DFT results

- Mg₇O₈Zn in P2/m, No. 10, under 3 GPa: PBE+D3(BJ) effective mass of electrons 0.34 m_e